Crystal, Symmetry, Case, Theory, Remark, Result, experiment
Fe3CoSi4, "R3, no. 146", "Au replacing Fe, 1 of 12 replaced", PET-OMat-S (machine-learned potential), -, substitution energy E_sub 1.97 eV, -
delafossite AgAlO2, R-3m, "Se substituting for O, 1 in 26", LDA, doubtful: it includes the strain energy of another functional's geometry, substitution energy E_sub 5.80 eV, -
NbS2, "P-6m2, no. 187", -, HSEsol, -, calculated E_gap 0.00 eV, "NbS2 (2H, P63/mmc): band gap 0 eV (a metal, no gap)"
(100) TeSe5 surface, "C2, no. 5", thickness t = 21.1 Å, LDA, doubtful: it includes the strain energy of another functional's geometry, surface formation energy 0.57 J/m2, -
(010) Au3GeSb surface, "P-1, no. 2", thickness t = 12.4 Å, vdW-DF2, doubtful: it includes the strain energy of another functional's geometry, surface formation energy 0.22 J/m2, -
BaBi5, "Immm, no. 71", -, SevenNet-0 (machine-learned potential), doubtful: it relaxed to a cell whose proportions differ from the given one's by over 8%, lowest q = 0 optical phonon frequency ν_opt (minus sign if imaginary) 10.17 cm^-1, -
ScInMn2O6, R3, "Ge substituting for In, 1 in 4", r²SCAN+rVV10, -, substitution energy E_sub 0.80 eV, -
KLaIn2Cl6, "R3, no. 146", "neutral missing Cl atom (site 2 of 2), simulation box of 30 atoms", HISS, -, calculated width of the largest electronic gap close to EF 2.638 eV; calculated energy of the lowest unoccupied state relative to the highest occupied state 1.079 eV; net spin magnetisation per cell 1 Bohr magnetons; largest atomic spin magnetic moment 0.148 Bohr magnetons, -
ZrPtSSe3, "Cm, no. 8", -, r²SCAN+rVV10, -, hole effective mass (harmonic mean over directions) 0.479 m₀, -
Cu2HgSnTe4, "Fmm2, no. 42", -, OFR2, -, calculated E_gap 0.00 eV, -
SrIrZnO5, C2/c, -, vdW-DF-cx, -, mean density of states in a window of roughly ±0.4 eV centred on EF 0.620 states/eV per atom; electron spin polarization in an energy window around EF -4.42 %; largest atomic spin magnetic moment 0.711 Bohr magnetons, -
BaCu3S3, R-3, "Cl substituting for S, 1 in 12", optB88-vdW, "doubtful: the average over energy may be far from the value at the Fermi level itself, and can even change the other way", mean density of states in a window of roughly ±0.4 eV centred on EF 0.500 states/eV per atom, -
(11-20) Ru2CoNi2Al3 surface, "R3m, no. 160", thickness t = 10.2 Å, HSE, "doubtful: the cells may be in different spin or electronic states, so their differences needn't come from the stated change", mean density of states in a window of roughly ±0.2 eV centred on EF 0.211 states/eV per atom; electron spin polarization in an energy window around EF 23.45 %, -
Ba2ZrMnO6, Fm-3m, -, r²SCAN, not the ground state, atomic volume 13.2 Å³ per atom, -
Ta3VW4, P4/mmm, "(110) surface, 6.7 Å film", GGA-PBEsol, -, surface formation energy 3.20 J/m2, -
Ba2Pd4CuSn3, "P-4m2, no. 115", -, HISS, -, mean density of states in a window of roughly ±0.4 eV centred on EF 0.454 states/eV per atom, -
Au6Ag2Zn3, C2/m, "(100) surface, 9.2 Å film", PET-OMat-S (machine-learned potential), -, surface formation energy 0.86 J/m2, -
ordered Mg0.5Zn0.5Sc, "P4mm, no. 99", -, PET-OMAD-S (machine-learned potential), -, K0 51 GPa, -
ordered InP0.5As0.5, "Cm, no. 8", "Fe replacing In (site 1 of 8), 1 of 16 replaced", BLYP, doubtful: it includes the strain energy of another functional's geometry, substitution energy E_sub 1.36 eV, -
V2FeNiSn2, "I-42d, no. 122", -, r²SCAN, -, lowest q = 0 optical phonon frequency ν_opt (minus sign if imaginary) 82.13 cm^-1, -
AgNiO2, C2/m, "(100) surface, 5.2 Å film", GGA-PBEsol, -, mean density of states in a window of roughly ±0.2 eV centred on EF 0.344 states/eV per atom; electron spin polarization in an energy window around EF -35.30 %; largest atomic spin magnetic moment 0.620 Bohr magnetons, -
(100) W3CrB4 surface, "Imm2, no. 44", thickness t = 4.6 Å, HSE, -, magnetic moment per atom 0.22 Bohr magnetons per atom, -
SrMg4, I4/m, "(001) surface, 10.6 Å film", vdW-DF-cx, -, calculated E_gap 0.00 eV, -
Ti3NbMoAl3, "P4mm, no. 99", "Ge replacing Al (next to 4 Al, 4 Nb and 4 Ti), 1 of 12 replaced", vdW-DF-cx, -, mean density of states in a window of roughly ±0.4 eV centred on EF 0.914 states/eV per atom, -
Mo2NiAl9, P1, "neutral Al vacancy (site 1 of 5), 36-atom cell, from the pure elements", GGA-PBEsol, -, formation enthalpy 1.59 eV, -
Sc2CoGa, "Fm-3m, no. 225", -, PBEsol+SOC, not the ground state; doubtful, largest atomic spin magnetic moment 0.276 Bohr magnetons, -
HfZr4MoN6, "P3m1, no. 156", "Ta replacing Zr (site 1 of 4), 1 of 16 replaced", r²SCAN+SOC, doubtful: it includes the strain energy of another functional's geometry, substitution energy E_sub 1.11 eV, -
Y2NbIr3, "P6_3/mmc, no. 194", -, rVV10, -, mean density of states in a window of roughly ±0.4 eV centred on EF 0.697 states/eV per atom, -
Ge5Si, P21, -, HSE, -, calculated width of the largest electronic gap close to EF 0.596 eV; calculated energy of the lowest unoccupied state relative to the highest occupied state 0.596 eV, -
In5GaP4Sb2, "Cm, no. 8", "neutral antisite Sb on the In sublattice (site 3 of 5), simulation box of 36 atoms", r²SCAN, -, mean radial displacement of the defect's first coordination shell (positive outward) 0.136 angstrom; max. displacement of host atoms 0.204 angstrom, -
Ge2Si3C2, "R3m, no. 160", "As replacing Ge (site 1 of 4), 1 of 12 replaced", GGA-PBEsol, doubtful: it relaxed to a cell whose proportions differ from the given one's by over 8%, substitution energy E_sub -0.13 eV, -
(100) Na2SrCoO4 surface, "I-4, no. 82", thickness t = 5.7 Å, r²SCAN+rVV10, -, magnetic moment per atom 0.38 Bohr magnetons per atom, -